DFT results

Formula; Space group; Theory; Calculated density [g/cm3]; Formation energy with respect to competing phases [meV/atom]; Cohesive energy per atom [eV/atom]; Electronic DOS g(EF) [per eV per atom]
Hf3V2Ga6; #59; r²SCAN; 9.54; 6; 4.63; 0.41